{"compound": "CsIn3", "space_group": "I-4m2", "method": "HSE06", "calculated direct band gap [eV]": 0.41, "calculated band gap in the presence of spin-orbit coupling [eV]": 0.22, "calculated direct gap E_g,dir with spin-orbit coupling included [eV]": 0.37}
{"compound": "BaCrO4", "space_group": "Pnma", "experiment": "band gap 2.63 eV", "method": "HSE06", "calculated direct band gap [eV]": 4.41, "calculated band gap in the presence of spin-orbit coupling [eV]": 4.39}
{"compound": "Ag3I6InO18", "space_group": "P-1", "method": "HSE06", "calculated direct band gap [eV]": 3.70, "calculated band gap in the presence of spin-orbit coupling [eV]": 3.60, "calculated direct gap E_g,dir with spin-orbit coupling included [eV]": 3.60}
{"compound": "B2Ba2S6Sr", "space_group": "C2/m", "method": "HSE06", "calculated direct band gap [eV]": 3.12, "calculated band gap in the presence of spin-orbit coupling [eV]": 3.09}
{"compound": "C18H10Cl2N2", "space_group": "P21/c", "method": "r2SCAN+rVV10", "calculated direct band gap [eV]": 2.31}
{"compound": "C7H16N2O9", "space_group": "P21212", "method": "HSE06", "calculated direct band gap [eV]": 5.32, "calculated band gap in the presence of spin-orbit coupling [eV]": 5.15}
{"compound": "Br7Cs2InSn2", "space_group": "I4/mmm", "method": "HSE06", "calculated direct band gap [eV]": 1.43, "calculated band gap in the presence of spin-orbit coupling [eV]": 1.20, "calculated direct gap E_g,dir with spin-orbit coupling included [eV]": 1.20}
{"compound": "AuBr6Pa", "space_group": "P-1", "method": "HSE06", "calculated direct band gap [eV]": 2.77, "calculated band gap in the presence of spin-orbit coupling [eV]": 2.52, "calculated direct gap E_g,dir with spin-orbit coupling included [eV]": 2.53}
{"compound": "NpSn2Cl8", "space_group": "C2/m", "method": "HSE06", "calculated direct band gap [eV]": 2.62}
{"compound": "Li2NH", "space_group": "Pnma", "method": "HSE06", "calculated direct band gap [eV]": 3.75, "calculated band gap in the presence of spin-orbit coupling [eV]": 3.75}
{"compound": "NbO4Zr", "space_group": "I41md", "method": "HSE06", "calculated direct band gap [eV]": 0.88}
{"compound": "NO2SnY", "space_group": "P63cm", "method": "r²SCAN", "calculated direct band gap [eV]": 2.35, "calculated band gap in the presence of spin-orbit coupling [eV]": 2.29}
{"compound": "Cs2MnAuBr6", "space_group": "I4/mmm", "method": "HSE06", "calculated direct band gap [eV]": 1.02, "calculated band gap in the presence of spin-orbit coupling [eV]": 0.90}
{"compound": "F6K2MgMn", "space_group": "Fm-3m", "method": "r2SCAN+U", "calculated direct band gap [eV]": 4.67}
{"compound": "Na3PaS4", "space_group": "P2/c", "method": "HSE06", "calculated direct band gap [eV]": 3.02, "calculated band gap in the presence of spin-orbit coupling [eV]": 2.87, "calculated direct gap E_g,dir with spin-orbit coupling included [eV]": 2.90}
{"compound": "Tl2InCrCl6", "space_group": "R-3", "method": "HSE06", "calculated direct band gap [eV]": 2.37, "calculated band gap in the presence of spin-orbit coupling [eV]": 2.36}
{"compound": "CuHgMnSnSe4", "space_group": "I-4", "method": "HSE06", "calculated direct band gap [eV]": 0.51, "calculated band gap in the presence of spin-orbit coupling [eV]": 0.41}
{"compound": "AgBrCl2Sr", "space_group": "P21/m", "method": "r2SCAN+rVV10", "calculated direct band gap [eV]": 3.24}
{"compound": "BrHMg", "space_group": "Pbca", "method": "HSE06", "calculated direct band gap [eV]": 5.39, "calculated band gap in the presence of spin-orbit coupling [eV]": 5.17}
{"compound": "SnGeSe2", "space_group": "Pmc21", "method": "GW (G0W0@r2SCAN)", "calculated direct band gap [eV]": 1.62, "quasiparticle weight at the valence band maximum": 0.77, "quasiparticle weight at the conduction band minimum": 0.78, "calculated band gap in the presence of spin-orbit coupling [eV]": 1.22, "calculated direct gap E_g,dir with spin-orbit coupling included [eV]": 1.56}
{"compound": "AgF8Hg2Rh", "space_group": "P2/m", "method": "HSE06", "calculated direct band gap [eV]": 2.20, "calculated band gap in the presence of spin-orbit coupling [eV]": 2.05, "calculated direct gap E_g,dir with spin-orbit coupling included [eV]": 2.12}
{"compound": "alpha1-Cr2P2O7", "space_group": "C2/c", "method": "HSE06", "calculated direct band gap [eV]": 4.20}
{"compound": "LaCe3O4Se3", "space_group": "Amm2", "method": "HSE06", "calculated direct band gap [eV]": 1.98}
{"compound": "HfInO6Ru", "space_group": "P42nm", "method": "r²SCAN", "calculated direct band gap [eV]": 0.89, "calculated band gap in the presence of spin-orbit coupling [eV]": 0.82}
{"compound": "ErK3Sc2Te6", "space_group": "C2/m", "method": "HSE06", "remark": "4f levels left out", "calculated direct band gap [eV]": 2.42, "calculated band gap in the presence of spin-orbit coupling [eV]": 1.38, "calculated direct gap E_g,dir with spin-orbit coupling included [eV]": 2.13}
{"compound": "Br2ORb4", "space_group": "I4/mmm", "method": "HSE06", "calculated direct band gap [eV]": 1.71, "calculated band gap in the presence of spin-orbit coupling [eV]": 1.71}
{"compound": "I3InO9", "space_group": "R-3", "method": "HSE06", "calculated direct band gap [eV]": 4.54, "calculated band gap in the presence of spin-orbit coupling [eV]": 4.45, "calculated direct gap E_g,dir with spin-orbit coupling included [eV]": 4.51}
{"compound": "Cl4InKRb2", "space_group": "P2/m", "method": "HSE06", "calculated direct band gap [eV]": 4.28, "calculated band gap in the presence of spin-orbit coupling [eV]": 4.09}
{"compound": "Li2SrCoO4", "space_group": "I-42m", "method": "r2SCAN+U", "calculated direct band gap [eV]": 1.88}
{"compound": "C10H10N2", "space_group": "Fdd2", "method": "HSE06", "calculated direct band gap [eV]": 3.98, "calculated band gap in the presence of spin-orbit coupling [eV]": 3.99}
{"compound": "O4PuTl", "space_group": "P21/c", "method": "r²SCAN", "calculated direct band gap [eV]": 1.84, "calculated band gap in the presence of spin-orbit coupling [eV]": 1.07}
{"compound": "AgGaMg2S4", "space_group": "I-42m", "method": "HSE06", "calculated direct band gap [eV]": 3.33, "calculated band gap in the presence of spin-orbit coupling [eV]": 3.25}